Simulation summary

At the harmonic transition-state theory on rev-vdW-DF2 level, the reaction CCCCC* → CCCC* + C* on Al/Sc-terminated Al3Sc(111) (remark: this method missed its lab check on barriers) shows a log10 of the forward rate constant in s⁻¹ (200 °C) of -2.3, a log10 of the forward rate constant in s⁻¹ (300 °C) of 0.4 and a log10 of the forward rate constant in s⁻¹ (400 °C) of 2.3.

According to transition-state theory on r2SCAN+rVV10, the reaction N-H* + RuO4 → N-RuO3(OH)* on α-cristobalite SiO2(101) with 4.9 NH2 per nm² (1.63 nm² cell, gas at 10 Pa) (remark: this method missed its lab check on sticking probabilities; the slab has a lower form; the surface is metastable, as it has a lower form) has a Arrhenius activation energy of the reaction from the adsorbed state (250 °C) of 1.32 eV, a log10 of the prefactor of the reaction from the adsorbed state in s⁻¹ (250 °C) of 12.4, a log10 of the rate constant of the reaction from the adsorbed state in s⁻¹ (250 °C) of -0.4, a log10 of the reverse rate constant in s⁻¹ (250 °C) of 8.6 and a log10 of the forward rate per site in s⁻¹, ignoring the reverse reaction (250 °C) of -8.1.

According to r2SCAN+rVV10, one Sc atom on free-standing graphene with a single C vacancy whose 3 rim atoms are replaced by N (where it lands) (remark: this method missed its lab check; an electronic state is unsure) has a distance from the sheet's mid-plane of 1.41 Å.

According to rev-vdW-DF2, NH adlayer on Si-terminated TiSi$_{2}$ (C54) (111) (simulation cell of 1.36 nm² in the surface plane) (remark: not checked against measurements) has a mean formation energy per adsorbate (0.7 per nm², against NH3(g) and H2(g)) of -0.49 eV.

According to r2SCAN+rVV10, the pristine monoclinic HfO$_{2}$($\bar{1}$11) slab after swapping 1.5 O atoms per nm² for 2 F atoms each (lateral cell area of 1.31 nm²) (remark: from a provisional projection) has a mean F-Hf ICOHP (added F bonded to 1 Hf) of -5.21 eV and a mean F-Hf bond order ICOBI (added F bonded to 1 Hf) of 0.56.

According to B2GP-PLYP-D3(BJ)//ωB97X-D3(BJ), gaseous TaCl3 (name: tantalum trichloride) (remark: not checked against measurements; a ground state's spin is unsure; spin-contaminated) has a vertical electron affinity of 1.07 eV.

At the HSE06 level, a chromium-for-gallium substitution in wurtzite gallium nitride (charge 0, spin 3/2, about C1 symmetry, nucleus: Ga with 4 N at 1.95 to 1.96 Å, 3.2 Å from the atom with the most spin, mean of 2 alike) shows a quadrupole coupling eQVzz/h of ⁶⁹Ga of 2.80 MHz, a field-gradient asymmetry η of 0.88, a net spin on the atom (in its Voronoi cell) of 0.008 electrons, a net s spin on the atom (in its PAW sphere) of 0.004 electrons, a net p spin on the atom (in its PAW sphere) of 0.005 electrons and a net d spin on the atom (in its PAW sphere) of 0.001 electrons.

At the a collision-limit estimate on ωB97M-V//PBE0-D3(BJ) level, the gas-phase reaction InMe2Ph → InMe2 + Ph (remark: not checked against measurements) shows a log10 of an upper bound on the high-pressure rate constant in s⁻¹ (200 °C) of -15.6, a log10 of an upper bound on the high-pressure rate constant in s⁻¹ (300 °C) of -9.5 and a log10 of an upper bound on the high-pressure rate constant in s⁻¹ (400 °C) of -5.2.

According to r2SCAN on r2SCAN+rVV10 geometries, a surface Mo atom (bonded to H and 10 Mo; level with the adsorbate-free surface's top heavy atom; one of 2 alike) beside reacted MeSH (split into CH3S (on Mo) and H (on Mo)) on uncovered (110) face of molybdenum (coverage = 0.89/nm2) (remark: other products may be lower) has a Bader charge of Mo (ground state) of 0.07 e and a Bader charge of Mo (with the core hole, counting its charge) of -0.36 e.

At the optB88-vdW//rev-vdW-DF2 level, the reaction CH3C(O)NC* → CH3CO* + CN* on Cu(111) (remark: not checked against measurements) shows a reaction energy (each species adsorbed separately) of 0.41 eV.

According to GGA-PBEsol, polar orthorhombic (Pca21) HfO2 with N on 3.12% of the anion sites and F on 3.12% of the anion sites (unstrained Hf$_{32}$O$_{60}$N$_{2}$F$_{2}$ supercell) has a mean static permittivity (at fixed strain) of 22.0, a static permittivity along the long axis a (at fixed strain) of 19.9, a static permittivity along b (at fixed strain) of 23.5 and a static permittivity along the polar axis c (at fixed strain) of 22.7.

According to PBEsol on HSE06 geometries, silver on a lattice site in diamond cubic silicon (charge -1, spin 1, about C3v symmetry, nucleus: Ag with 4 Si at 2.41 to 2.46 Å, part of the defect and with the most spin) (remark: the ground state is unsure) has a net spin on the atom (in its Voronoi cell) of 0.280 electrons.

According to PBE0-D3(BJ)/SMD//B3LYP-D4 with 12 explicit outer waters, the formation of the neutral complex [Cu(C$_{7}$H$_{3}$NO$_{4}$)(H$_{2}$O)$_{2}$] from [Cu(H$_{2}$O)$_{6}$]²⁺ and C$_{7}$H$_{3}$NO$_{4}$²⁻ with release of 4 H$_{2}$O in aqueous solution (ligand, in any protonation state: dipicolinate) (remark: the same calculation in ωB97M-V/SMD missed its lab check; the method's mean absolute error on like measurements is 2.2 log units; a structure keeps a stray imaginary mode) has a log10 of the binding constant at 25 °C of 17.5.

At the DD-RSH-CAM level, a boron-for-zirconium substitution in ordered Hf$_{0.5}$Zr$_{0.5}$O$_{2}$ (Cmmm) (remark: a further charge may be stable; this method missed its lab check) shows a highest stable charge of 3 e and a lowest stable charge of -1 e.

According to RPBE on rescaled rev-vdW-DF2 geometries, P_Nb in NbSi$_{2}$(10$\bar{1}$2) (Si-terminated, site depth 0.7 Å) (P moves off-site on relaxation) (remark: the same calculation in rev-vdW-DF2 missed its lab check on pure metals) has a substitution energy (P taken from gaseous PH3 minus 3/2 H2, Nb returned to solid Nb) of 1.87 eV.

At the scalar-relativistic r2SCAN level, a pair of neutral Cl and W atoms in vacuum (for the lowest-energy unrestricted determinant found) shows an expectation value of S² (0.3 Å apart) of 3.76, an expectation value of S² (0.35 Å apart) of 3.76, an expectation value of S² (0.4 Å apart) of 0.77, an expectation value of S² (0.45 Å apart) of 0.76, an expectation value of S² (0.5 Å apart) of 0.76 and an expectation value of S² (0.6 Å apart) of 3.75.

At the r2SCAN + SOC level, Lu2Ni12P7 (P-6) (r2SCAN structure) shows a product ρλ of resistivity and mean free path (constant mean free path, along a) of 60.4 ×10⁻¹⁶ Ω m², a product ρλ of resistivity and mean free path (constant mean free path, along c) of 13.8 ×10⁻¹⁶ Ω m² and a product ρλ of resistivity and mean free path (constant mean free path, from the conductivity's mean over directions) of 28.5 ×10⁻¹⁶ Ω m².

According to r2SCAN+rVV10, the reaction [CH3O]* + Ru(EtCp)2 → EtCp* + [CH3O]Ru(EtCp)* (Ru(EtCp)2 = bis(ethylcyclopentadienyl)ruthenium) at a full inhibitor layer of trimethoxy(phenyl)silane (bound by SiPh(OMe)3 → SiC8H11O2* + CH3O*; 1.1 per nm²), less one molecule per cell, on clean TiN (100) facet (lateral cell area: 1.78 nm²) (remark: not checked against measurements; the separated products may be too high) has a reaction energy (from the separated reactants to the separated products) of 2.54 eV.

At the rev-vdW-DF2//r2SCAN+rVV10 level, InMe3 adsorbed on bare Si0.5Ge0.5(100), with buckled dimers (p(2×2)) (coverage 0.82 per nm², reacted: split into InCH3 (on Ge and Si), CH3 (on Ge) and CH3 (on Si), 2 In-C bonds opened) (remark: the same calculation in r2SCAN+rVV10 missed its lab check; one random arrangement of the alloy) shows a reactive adsorption energy from the gas (negative if exothermic) of -3.63 eV.

According to HSE06 on r2SCAN+rVV10 geometries, Lu/Ta co-doped orthorhombic Pbcn HfO$_{2}$ with 6.25% Lu and 6.25% Ta on the cation sites (σ = 0, single SQS configuration, Hf$_{28}$Lu$_{2}$Ta$_{2}$O$_{64}$) (remark: not checked against measurements) has an energy relative to the polar Pca21 phase of -9.8 meV per formula unit.

At the r2SCAN + T-matrix and Boltzmann transport level, a titanium-for-indium substitution in zincblende indium arsenide (net charge +1 per defect, number density 1 x 10^20/cm^3, scattering by free charge carriers excluded) (remark: this method missed its lab check on dopants that give free carriers; the defect's scattering is probably a little low; the host's gap nearly or wholly closes in this functional) shows a mean phonon-defect scattering rate from the force-constant change alone (0.5 THz) of 0.093 ns⁻¹, a mean phonon-defect scattering rate from the force-constant change alone (1 THz) of 3.1 ns⁻¹, a mean phonon-defect scattering rate from the force-constant change alone (1.5 THz) of 23 ns⁻¹ and a mean phonon-defect scattering rate from the force-constant change alone (2 THz) of 52 ns⁻¹.

According to scalar-relativistic Hartree-Fock, an isolated pair of neutral Ar and Ag atoms (lowest electronic state found, relative to the separate atoms) (remark: not checked against measurements) has an interaction energy (0.25 Å apart) of 8930.1 eV, an interaction energy (0.3 Å apart) of 5965.5 eV, an interaction energy (0.35 Å apart) of 4085.5 eV, an interaction energy (0.4 Å apart) of 2853.2 eV, an interaction energy (0.45 Å apart) of 2060.3 eV and an interaction energy (0.5 Å apart) of 1526.3 eV.

At the LAK on r2SCAN geometries level, an O atom (bonded to 1 In, 1 Ga and 2 Zn; 2.95 Å from the defect) at an O vacancy holding one H (charge +1; as H on metal; the missing O was bonded to 1 In, 1 Ga and 1 Zn; nearest metals Ga at 2.0 Å, Zn at 2.3 Å, In at 2.7 Å, Zn at 3.3 Å and Zn at 3.5 Å) in non-crystalline In–Ga–Zn oxide with [In]:[Ga]:[Zn] = 1:3:6 (remark: such values missed their lab check; a learned potential made the glass; includes a lasting rearrangement of the glass; the sign means little, as η is near 1) shows a quadrupole coupling C_Q of ¹⁷O of -3.96 MHz.

At the r2SCAN+rVV10 level, La_Hf–V_O complex at the 180° (100) domain wall in orthorhombic Pca2_1 HfO$_{2}$ (wall: tetragonal pattern retained and polar layers in register, charge: +1, defect positions: (0.5, 0, 0.5) and (0.25, -0.25, 0.25) in nonpolar parent cell, site: O (CN 3), wall area per complex: 51 Å²) (remark: not checked against measurements; the defect changes its form as the wall passes; a layer can be half reversed, so the wall's places are only nominal; the wall slides freely from some places; the fixed cell favours places midway through a step; uncorrected for its images' field, which can attract the wall) shows a binding energy to the wall (positive if they attract) of 0.364 eV.